{"formula": "Y4PtGa12", "sg": "Im-3m", "xc": "r²SCAN+SOC", "N(E) within ~0.4 eV of EF [states/eV per atom]": 0.227}
{"formula": "Hf2PSe", "sg": "R3m", "xc": "HSE12", "N(E) within ~0.4 eV of EF [states/eV per atom]": 0.450}